Simulation summary

α-Zr, Ge at infinite dilution by DFT (r2SCAN) (remark: it replaces Zr) -> solution energy relative to the elemental solute -1.11 eV, solution energy at the solubility limit 1.31 eV, volume change -12.4 Å³ per solute atom, maximum binding energy between the solute and a neighbouring vacancy 0.21 eV
SrRh2Ga2 in Fddd, Si at infinite dilution by DFT (r2SCAN) (remark: it replaces Ga; with a chemical potential of -1.39 eV for the replaced atom) -> solution energy relative to the elemental solute -1.98 eV
Zr3GaC2 in P63/mmc, Fe at infinite dilution by DFT (r2SCAN) (remark: it replaces Ga; with a chemical potential of -0.84 eV for the replaced atom) -> solution energy relative to the elemental solute 1.56 eV
ScB9N in R-3m, dilute Hf solute on Sc's site by DFT (r2SCAN) (remark: with a chemical potential of -3.3 eV for the replaced atom) -> solution energy relative to the elemental solute -1.81 eV
Mn3Pd5 in Cmmm, Sn at infinite dilution by DFT (r2SCAN) (remark: it replaces Mn; with a chemical potential of -0.88 eV for the replaced atom) -> solution energy relative to the elemental solute -1.35 eV
L12 NiPt3 in Pm-3m, Mn at infinite dilution by DFT (r2SCAN) (remark: it replaces Ni; with a chemical potential of -0.31 eV for the replaced atom) -> solution energy relative to the elemental solute -2.02 eV
CaZnGe in P63/mmc, dilute P solute by DFT (r2SCAN) (remark: it replaces Ge; with a chemical potential of -1.14 eV for the replaced atom) -> solution energy relative to the elemental solute -1.62 eV
TiSi2-type TiGe2, Nb at infinite dilution by DFT (r2SCAN) (remark: it replaces Ti; with a chemical potential of -1.33 eV for the replaced atom) -> solution energy relative to the elemental solute -1.18 eV
L12 FeNi3 in Pm-3m, dilute Te solute by DFT (r2SCAN) (remark: it replaces Fe; with a chemical potential of -0.51 eV for the replaced atom) -> solution energy relative to the elemental solute 0.86 eV
inverse Heusler Fe2CoGe, P at infinite dilution by DFT (r2SCAN) (remark: it replaces Ge; with a chemical potential of -0.03 eV for the replaced atom) -> solution energy relative to the elemental solute -0.50 eV
Fe2MnAl in I4mm, Co at infinite dilution by DFT (r2SCAN) (remark: it replaces Fe; with a chemical potential of -0.05 eV for the replaced atom) -> solution energy relative to the elemental solute -0.19 eV
MnB4 in Pnnm, dilute O solute on B's site by DFT (r2SCAN) (remark: with a chemical potential of -0.09 eV for the replaced atom) -> solution energy relative to the elemental solute 0.14 eV
Hf5Ge3 in P63/mcm, La at infinite dilution by DFT (r2SCAN) (remark: it replaces Hf; with a chemical potential of -0.51 eV for the replaced atom) -> solution energy relative to the elemental solute 0.52 eV
rock-salt HfN in Fm-3m, dilute S solute by DFT (r2SCAN) (remark: it replaces N; with a chemical potential of -3.23 eV for the replaced atom) -> solution energy relative to the elemental solute -0.20 eV
MnP-type NiGe, Ir at infinite dilution by DFT (r2SCAN) (remark: it replaces Ni; with a chemical potential of -0.53 eV for the replaced atom) -> solution energy relative to the elemental solute -0.79 eV
CoPd in Cmcm, Ca at infinite dilution by DFT (r2SCAN) (remark: it replaces Co; with a chemical potential of 0.0 eV for the replaced atom) -> solution energy relative to the elemental solute 0.01 eV
Er2Ni2Al in Immm, Sn at infinite dilution by DFT (r2SCAN) (remark: it replaces Al; with a chemical potential of -1.07 eV for the replaced atom) -> solution energy relative to the elemental solute -1.23 eV
rhombohedral Bi in R-3m, dilute W solute by r2SCAN+rVV10 (remark: it replaces Bi) -> solution energy relative to the elemental solute 4.45 eV, solution energy at the solubility limit 4.45 eV, volume change -25.6 Å³ per solute atom
ZrTiN2 in P4/mmm, dilute O replacing N by DFT (r2SCAN) (remark: with a chemical potential of -2.92 eV for the replaced atom) -> solution energy relative to the elemental solute -4.80 eV
Re3As7 in Im-3m, Ge at infinite dilution by DFT (r2SCAN) (remark: it replaces As; with a chemical potential of 0.0 eV for the replaced atom) -> solution energy relative to the elemental solute -0.63 eV
YNi2Si in Pnma, As at infinite dilution by DFT (r2SCAN) (remark: it replaces Si; with a chemical potential of -1.57 eV for the replaced atom) -> solution energy relative to the elemental solute -1.57 eV
Y2BiO2 in I4/mmm, dilute Sr solute by DFT (r2SCAN) (remark: it replaces Y; with a chemical potential of -2.72 eV for the replaced atom) -> solution energy relative to the elemental solute -1.29 eV
tetragonal SrRuO3 in I4/mcm, Al at infinite dilution by DFT (r2SCAN) (remark: it replaces Ru; with a chemical potential of -1.12 eV for the replaced atom) -> solution energy relative to the elemental solute -6.70 eV
413 MAX phase AlTi4N3, Si at infinite dilution by DFT (r2SCAN) (remark: it replaces Al; with a chemical potential of -0.69 eV for the replaced atom) -> solution energy relative to the elemental solute -0.61 eV
Ti3B4 in Immm, dilute Al solute by DFT (r2SCAN) (remark: it replaces Ti; with a chemical potential of -0.26 eV for the replaced atom) -> solution energy relative to the elemental solute 1.55 eV
L10 FePt in P4/mmm, Co at infinite dilution by DFT (r2SCAN) (remark: it replaces Fe; with a chemical potential of -0.43 eV for the replaced atom) -> solution energy relative to the elemental solute -0.25 eV
C11b WSi2, Ta at infinite dilution by DFT (r2SCAN) (remark: it replaces W; with a chemical potential of -0.94 eV for the replaced atom) -> solution energy relative to the elemental solute -1.10 eV
ZrMn6Ge6 in P6/mmm, Mo at infinite dilution by DFT (r2SCAN) (remark: it replaces Mn; with a chemical potential of -0.31 eV for the replaced atom) -> solution energy relative to the elemental solute 0.08 eV
D023-ZrGa3, Ta at infinite dilution by DFT (r2SCAN) (remark: it replaces Zr; with a chemical potential of -2.09 eV for the replaced atom) -> solution energy relative to the elemental solute -0.42 eV
RuO2 in P42/mnm, As at infinite dilution by DFT (r2SCAN) (remark: it replaces Ru; with a chemical potential of -1.38 eV for the replaced atom) -> solution energy relative to the elemental solute -1.62 eV
Ni2Ge in Pnma, dilute Y solute by DFT (r2SCAN) (remark: it replaces Ge; with a chemical potential of -0.4 eV for the replaced atom) -> solution energy relative to the elemental solute 0.20 eV
211 MAX phase V2AlC, Y at infinite dilution by DFT (r2SCAN) (remark: it replaces V; with a chemical potential of -0.86 eV for the replaced atom) -> solution energy relative to the elemental solute 1.53 eV